First-principles data

PbBiCuO2Se in P4/nmm, orbitals: Bi Cu O Pb Se by the single-layer tool (HSE06, on r2SCAN+rVV10's structure) => free-standing single-layer band gap calculated with the HSE06 hybrid functional 1.25 eV